Simulation summary

1. lithium lanthanum tungsten oxide (LiLaW2O8) (space group P-1): HSE06 computed band-gap energy 5.0 eV